| Compound | Space group | Case | Method | Remark | Result |
|---|---|---|---|---|---|
| H_i near the o-HfO2(100)/a-SiO2 interface | - | distance to interface 1 = 1.9 Å, in a-SiO2, CN(O) = 1 at q = +1, CN(Si) = 1 at q = -1 | HSE06 | one site in one model; shallow levels aren't counted; its depth differs with its charge | stable charge with the Fermi level at the VBM of orthorhombic HfO2 1 e; stable charge with the Fermi level at the CBM of orthorhombic HfO2 -1 e |
| quartz (silicon dioxide) | P3_221 | substitutional Hf on the Si site complexed with an interstitial Cu atom (Hf_Si–Cu_i), lowest-energy configuration for each charge state | HSE06 | not checked against measurements | change in formation energy at a hydrostatic volume change of -1.5% (charge +1, Fermi level at the valence band top) 88 meV; change in formation energy at a hydrostatic volume change of +1.5% (charge +1, Fermi level at the valence band top) -78 meV; change in formation energy at -2% biaxial strain in the (001) plane (charge +1, Fermi level at the valence band top) 250 meV; change in formation energy at +2% biaxial strain in the (001) plane (charge +1, Fermi level at the valence band top) -188 meV; change in formation energy at -1% strain under uniaxial stress along [100] in the most favourable orientation (charge +1, Fermi level at the valence band top) -1 meV; change in formation energy at +1% strain under uniaxial stress along [100] in the most favourable orientation (charge +1, Fermi level at the valence band top) -73 meV |
| hafnium mononitride | Fm-3m | antimony impurity atoms dissolved, chemical-potential range limited by precipitation of the pure elements or by vacancies forming spontaneously, without other compounds as competing phases | optB86b-vdW on r²SCAN geometries | the same calculation in r2SCAN missed its lab check | equilibrium activation energy of diffusion by Hf vacancies, from its most stable site (Hf-rich) 6.10 eV; equilibrium activation energy of diffusion by N vacancies, from its most stable site (Hf-rich) 2.88 eV; equilibrium activation energy of diffusion by Hf vacancies, from its most stable site (N-rich) 4.30 eV; equilibrium activation energy of diffusion by N vacancies, from its most stable site (N-rich) 7.71 eV |
| amorphous In-Ga-Zn-O (In:Ga:Zn = 1:4:1) | - | O atom (bonded to 1 In and 2 Ga at 1.85 to 2.09 Å), pristine, quenched model 3 | r2SCAN | such values missed their lab check; a learned potential made the glass | quadrupole coupling C_Q of ¹⁷O 5.58 MHz; field-gradient asymmetry η 0.53 |
| Si on Ga's site with added H near the interface of Al2O3 on GaN(0001) | - | 6.1 Å deep in GaN, interface 1, Ga-face (0001) GaN/Al2O3 | r2SCAN | one site in one model; not checked against measurements | binding energy (positive if bound) relative to a free H atom (Fermi level at the CBM of GaN) 0.91 eV |
| alpha-Al2O3 | R-3c | Zn on Al's site next to a vacancy of O, charge +2, spin 1/2, about C1 symmetry, nucleus: O with 4 Al at 1.86 to 1.98 Å, 5.9 Å from the atom with the most spin | PBEsol on HSE06 geometries | - | isotropic ¹⁷O hyperfine coupling a -3.37 MHz; axial ¹⁷O hyperfine coupling b (A∥ = a + 2b) -5.70 MHz; quadrupole coupling eQVzz/h of ¹⁷O 2.20 MHz; net spin on the atom (in its Voronoi cell) 0.035 electrons |
| bare (110)-oriented GaAs substrate | - | etch step NF3(g) → F (on 1 Ga) + NF2 (on 1 As) (NF3 breaking its N-F bond), simulation box with 1.35 nm² in-plane area | RPBE//r²SCAN+rVV10 | not checked against measurements | activation barrier (from the adsorbed state) 0.22 eV; transition-state energy (relative to the separated reactants) 0.42 eV; reverse barrier 1.86 eV; overall barrier (largest rise from any state to a later one) 0.42 eV |
| the first intermediate in the aqueous oxidation of the In-Sb bond of In(OH)2(H2O)-SbH2 (a cluster model of InSb) by Br2 | - | 3 further explicit waters, etchant at 1 mol/L, multistep oxidation; at this point: with the bond whole and no new group other than water on the metal after the oxidant has split | B3LYP-D4/C-PCM | - | In-Sb distance (bond to the leaving group) 3.206 Å |
| H-terminated InN(0001) apart from the reaction site | - | reaction GaCH3(g) + NH2* → NH(GaH(CH3))* (insertion in a surface bond) at a surface In atom, θ_H = 0.75 ML, neighbouring In site occupied by H, cell area 1.30 nm² | HSE06-D3(BJ)//r²SCAN+rVV10 | not checked against measurements; the path was followed in a higher electronic state; the surface rearranged as it relaxed | transition-state energy (relative to the separated reactants) -0.88 eV; reverse barrier 0.89 eV |
| amorphous indium-zinc oxide (1:1 In:Zn) | - | In atom (bonded to 6 O; 3.46 Å from the defect) at interstitial H (charge -1; as H on metal; nearest metals In at 1.9 Å, Zn at 2.0 Å, In at 2.2 Å, In at 3.0 Å and In at 3.4 Å) | r2SCAN | not checked against measurements; a learned potential made the glass; usually not the lowest form at this charge; includes a lasting rearrangement of the glass; without the cell's charged background, about 0.2 eV higher per unit of positive charge; with the core hole its sign may differ | initial-state In 1s binding-energy shift (relative to its element's mean in the defect-free film) -0.08 eV; initial-state In 1s binding-energy shift (relative to the same atom without the defect) -0.01 eV |
| decomposition of *IrCl(CO)3 to *IrCl(CO)2 and *CO on CH3-modified Ir(111) (CH3 coverage 5.8 nm⁻²) | - | slab area 1.03 × 10⁻¹⁴ cm² per cell | optB88-vdW//rev-vdW-DF2 | the same calculation in rev-vdW-DF2 missed its lab check on clean surfaces' barriers; the saddle has no imaginary mode on a rigid slab; the layer rearranges into a higher form than its reference, and a lower one may exist | energy of the transition state relative to the gas-phase reactant -1.84 eV; energy of the transition state less that on the clean surface, both relative to the gas 1.37 eV |
| amorphous indium-zinc oxide (5:1 In:Zn) | - | O atom (bonded to 3 In at 2.03 to 2.16 Å), pristine, quenched model 5 | HSE06 on r²SCAN geometries | such values missed their lab check; a learned potential made the glass | quadrupole coupling C_Q of ¹⁷O 4.67 MHz |
| N out-diffusion at the Si-terminated C49-TiSi2(021) surface | - | axes a < c < b, the most weakly bound atom of an adsorbed layer of 4.9 N atoms/nm² (4 per cell), with the others left on the surface, from its most stable site up to 2.37 Å deep to that on the surface | rev-vdW-DF2 | not checked against measurements; the real surface would probably be partly covered by its own adatoms | overall barrier (without zero-point energy) 0.62 eV; zero-point correction to the barrier -0.02 eV; rate prefactor (300 °C) 6.8e+12 s⁻¹ |
| germanium | - | In at a substitutional site complexed with Si at a substitutional site (In_Ge–Si_Ge), at the measured lattice, charge -1, C3v symmetry, local vibrational mode: the highest of 2, 2-fold degenerate | PBEsol | - | harmonic wavenumber (64-site cell, one k-point) 390 cm-1 |
| beryllia | P6_3mc | wurtzite phase, under pure shear stress on the (0001) plane in the [1-100] direction | r2SCAN | this method missed its lab check | ideal shear strength (first peak of the true stress) 27.5 GPa; ratio of the ideal strength to the shear modulus 0.187 |
| oxygen vacancy in amorphous indium–tungsten oxide (In:W atomic ratio 5:1) | - | - | HSE06 | a learned potential made the glass; not checked against measurements; the RPA puts such levels lower in energy; single trapped electrons weren't searched, and may be lower in hybrids; leaves out sites that trap nothing; at some sites another trap is over 1 eV lower | standard deviation over sites of the transition level (+2/0) 0.49 eV; standard deviation over sites of the transition level (+2/0, after any downhill hop at each charge) 0.47 eV; standard deviation over sites of the transition level (+2/0, with both charges kept at one site) 0.48 eV |
| β-silicon nitride | - | substitutional Sc on the Si site (Sc_Si), charge 0, spin 1/2, about Cs symmetry, nucleus: N with 2 Si at 1.74 Å and 1 Sc at 2.06 Å, with the most spin | r²SCAN on HSE06 geometries | in a test radical the isotropic part was over 25% off the all-electron value | isotropic ¹⁴N hyperfine coupling a 37.5 MHz; axial ¹⁴N hyperfine coupling b (A∥ = a + 2b) 30.2 MHz |
| wz-AlN:Mg,Hf with 16.7% Mg and 16.7% Hf as percentages of all cation sites | - | (0001) film, εxx = εyy = +3%, single SQS cell (Al32Mg8Hf8N48), lowest unconstrained switching pathway found, 48 f.u. switched | r²SCAN+rVV10 | - | volume per cation site (at the transition state) 23.08 Å³; c/a ratio (at the transition state) 1.440; calculated band gap (at the transition state) 2.1 eV |
| 4H-silicon carbide | - | antisite C on the Si sublattice complexed with antisite C on the Si sublattice (C_Si–C_Si), 4H polytype, charge +2, on the Si site with 4 C at 1.88 to 1.89 Å, atom: C with 4 C at 1.49 to 1.85 Å, part of the defect | r²SCAN ΔSCF | such values missed their lab check | core-level C 1s binding-energy shift (relative to the mean over C's sites in the perfect crystal) 4.38 eV; initial-state part of the C 1s shift (relative to the mean over C's sites in the perfect crystal) 4.51 eV; final-state (screening) part of the C 1s shift (relative to the mean over C's sites in the perfect crystal) -0.13 eV |
| reaction Ru(tmm)(CO)2* → Ru(CO)2* + tmm* on Al/Ru-terminated RuAl(110) | - | tmm: trimethylenemethane | harmonic transition-state theory on RPBE//rev-vdW-DF2 | - | log10 of the forward rate constant in s⁻¹ (200 °C) 9.2; log10 of the forward rate constant in s⁻¹ (300 °C) 10.0; log10 of the forward rate constant in s⁻¹ (400 °C) 10.6; log10 of the backward rate constant in s⁻¹ (300 °C, per site at unit coverages) 10.0 |
| held-flat layered hexagonal Al0.67Sc0.33N with As on the anion site at 2.08% occupancy | - | zero stress, one Al32Sc16N47As special quasirandom structure (SQS) | r²SCAN+rVV10 | - | effective coordination number of Al 4.3; mean bond length of Al 1.969 Å; effective coordination number of Sc 4.7; mean bond length of Sc 2.117 Å; effective coordination number of N 4.4; mean bond length of N 2.009 Å |
| hydroxylated m-HfO2(001) with 7.6 bridging OH/nm² | - | band of the bend of OH bonded to two Hf (the highest in wavenumber of 3 such; 4 modes per cell), computational cell 1.1 nm² in area | PBEsol | not checked against measurements | infrared intensity (per cell, field normal to the surface) 2.7 km/mol |
| rutile stannic oxide | P4_2/mnm | substitutional Cr on the Sn site (Cr_Sn), charge +1, spin 1/2, about D2h symmetry, nucleus: Cr with 6 O at 1.89 to 1.90 Å, part of the defect and with the most spin | DD-PBE0 on HSE06 geometries | the ground state is unsure | net spin on the atom (in its Voronoi cell) 1.307 electrons |
| organosilicate glass (SiCOH) in porous form (methyl:Si = 2:3, cell formula Si27C18O45H54) | - | reaction Si-O + H2S → Si-SH + H-O of one molecule with one Si-O bond, no molecule present yet, one scissile bond of 1.61 Å chosen for a low-energy TS, Si to be attacked linked to 4 O, leaving-group O linked to 2 Si at 146° to that bond | r²SCAN+rVV10 | the glass is a bond-switching model | Bader charge of the attacked Si 3.27 e; Bader charge of the leaving O -1.64 e |
| the gas-phase dissociative electron attachment e⁻ + Hf(NMe2)(OH)3 → Hf(OH)3⁻ + NMe2 | - | - | CCSD(T)//ωB97X-D3(BJ) | not checked against measurements | thermochemical threshold energy at 0 K 3.45 eV |
| amorphous indium-zinc oxide (2:1 In:Zn) | - | 11 non-hydroxyl O atoms (those within 4 Å of the defect) at interstitial H (charge +1; as a hydroxyl; nearest metals In at 2.6 Å, In at 2.7 Å, In at 2.7 Å, Zn at 2.8 Å and In at 2.9 Å) | r2SCAN | not checked against measurements; a learned potential made the glass; includes a lasting rearrangement of the glass; without the cell's charged background, about 0.2 eV higher per unit of positive charge | mean initial-state O 1s binding-energy shift (relative to the same atoms without the defect) 0.01 eV |
| cubic scandia | - | substitutional Bi on the Sc site (Bi_Sc), 8a site, 6-fold coordinated by O, average neighbour distance 2.12 Å, with elemental reservoirs | rev-vdW-DF2 with HSE06 band edges | not checked against measurements | formation energy with Fermi level in mid gap 7.00 eV; most stable charge with Fermi level in mid gap 0.00 e |
| hydroxylated monoclinic ZrO2(-111), with 4.5 bridging OH per nm² | - | surface O atom (bonded to 3 Zr, and to Si of the adsorbate; 0.9 Å below the adsorbate-free surface's top heavy atom) beside intact adsorbed SiF4, coverage 0.75 per nm² | r²SCAN ΔSCF on r²SCAN+rVV10 geometries | its lab check passed, but had no case like this; a bond of the surface opens | core-level O 1s binding energy (from the vacuum level of the adsorbate-free surface, calibrated to one measured line) 535.21 eV; core-level O 1s binding-energy shift (relative to the substrate's own line) 0.55 eV; initial-state part of the O 1s shift (relative to the substrate's own line) 0.01 eV; final-state (screening) part of the O 1s shift (relative to the substrate's own line) 0.54 eV |
| Si dangling bond backed by Si_2O, with added OH, in the interface region of Al2O3 on a Si(001) substrate | - | top interface Al2O3/Si(001), no. 1, 0.6 Å on the Si side | r2SCAN | one site in one model; the site was built around H, so may be tight; a lower structure may be missing; not checked against measurements | binding energy (positive if bound) relative to a free OH radical (charge 0 before and after) 5.00 eV; binding energy (positive if bound) relative to a free OH radical (Fermi level at the VBM of Si) 4.67 eV; binding energy (positive if bound) relative to a free OH radical (Fermi level at mid-gap of Si) 5.00 eV; binding energy (positive if bound) relative to a free OH radical (Fermi level at the CBM of Si) 4.91 eV |
| amorphous In-Ga oxide (In:Ga = 1:2) | - | Ga atom (bonded to 4 O at 1.83 to 1.87 Å) (the lower in coupling of 2 such), defect-free, quenched sample 7 | HSE06 on r²SCAN geometries | such values missed their lab check; a learned potential made the glass | quadrupole coupling C_Q of ⁷¹Ga 11.0 MHz |
| layered hexagonal (held flat) Al0.67Sc0.33N with Mg on 2.08% of the cation sites and Si on 2.08% of the cation sites | - | stress-free, one quasi-random Al30Sc16SiMgN48 cell | r²SCAN+rVV10 | - | effective coordination number of Si 4.4; mean bond length of Si 1.861 Å; effective coordination number of N 4.6; mean bond length of N 2.012 Å |
| extra Ni atom in H-free amorphous silicon oxycarbide with 9% C | - | net charge 0, mean of per-cell minimum-energy sites | r²SCAN+rVV10 on r²SCAN geometries | not checked against measurements; the glass is a bond-switching model | solution energy (against bulk Ni) 2.00 eV; solution energy (against a free Ni atom) -2.85 eV |